1. PbY2ZrO6 (I-42m, #121): PBEsol theoretical density 6.671 g cm⁻³, average nearest-neighbour interatomic distance 2.200 Å, cell parameter a 5.691 Å, c 8.797 Å, average Y-site bond length (6 nearest neighbors) 2.210 Å